DFT results

## orthorhombic AlCrS3 [Cmc21]
r²SCAN+rVV10 results
lowest zone-center optical phonon frequency (negative if imaginary): 83.41 1/cm

## tetragonal cesium tin bromide (CsSnBr3) [I4/mcm]
LDA results
mean atomic volume: 36 Å³ per atom

## tetragonal PbCs2Cl5Br [I4mm]
r2SCAN results
density: 4.005 g/cm³
average nearest-neighbor distance: 2.834 Å
a-axis length: 7.592 Å
lattice constant c: 10.50 Å
Pb-site bond length averaged over the 6 nearest neighbours: 2.577 Å

## trigonal ZnNaRbF6 [P312]
HSE06 results
remark: doubtful: a missing or small moment may come from starting with too little spin, or none; without LO-TO splitting
ω_max(Γ): 474 1/cm

## rhombohedral AgK2Cs3Sb2 [R-3m]
PET-MAD-S 1.6+D3(BJ) (machine-learned potential) results
ΔH_f: -0.6 eV/atom

## orthorhombic ordered SrS0.25Se0.75 [Pmmm]
PET-MAD-S 1.6 (machine-learned potential) results
compression modulus: 46 GPa

## monoclinic Cd2BaTl2O4 [C2/m]
r2SCAN results
remark: without LO-TO splitting
ω_max(Γ): 493 1/cm

## 2H-WS2 [P63/mmc]
PBEsol on HSE06 bands+SOC results
μ_n (directional avg., T = 300 K): 215.1 cm²/(V s)
electron mobility perpendicular to the c axis at room temperature: 215.8 cm²/(V s)
c-axis electron mobility at room temperature: 213.8 cm²/(V s)
isotropically averaged hole mobility (T = 300 K): 874.2 cm²/(V s)
hole mobility in the ab plane at room temperature: 1007 cm²/(V s)
c-axis hole mobility at room temperature: 609.3 cm²/(V s)

## rhombohedral NbY6O12 [R-3]
r2SCAN results
ΔH_f: -3.6 eV/atom

## trigonal SrBe2As2 [P-3m1]
GLLB-SC results
computed direct band gap: 2.039 eV

## orthorhombic PtRhRuNb [Pmmm], cell parameters taken from MoRuRhPt
r²SCAN+SOC results
N(E) within ~0.2 eV of E_F: 0.462 states/eV per atom
average band velocity magnitude at E_F: 5.647 10⁵ m/s

## triclinic MgLi2GeSe3S [P1]
HSE06 results
computed bandgap: 3.3 eV

## orthorhombic CdMg2O3 [Immm]
PBEsol results
remark: without LO-TO splitting
ω_max(Γ): 506 1/cm

## SrCaP [P2/m]
HISS results
remark: doubtful: it includes the strain energy of another functional's geometry
formation energy referenced to the R-3m phases of Sr2P and Ca2P: 1.704 meV/atom

## tetragonal RuCrVTa [P4mm]
MACE-MPA-0 (machine-learned potential) results
compression modulus: 252 GPa

## tetragonal LiCsTe [P4/nmm]
MACE-MPA-0 (machine-learned potential) results
elastic stiffness coefficient c44: 7.53 GPa
Poisson's ratio (Voigt–Reuss–Hill average): 0.226
aggregate compressional wave velocity V_P: 2.740 km/s
transverse wave speed c_T in a polycrystalline solid: 1.630 km/s
Debye temperature Θ_D from the average sound velocity: 162.4 K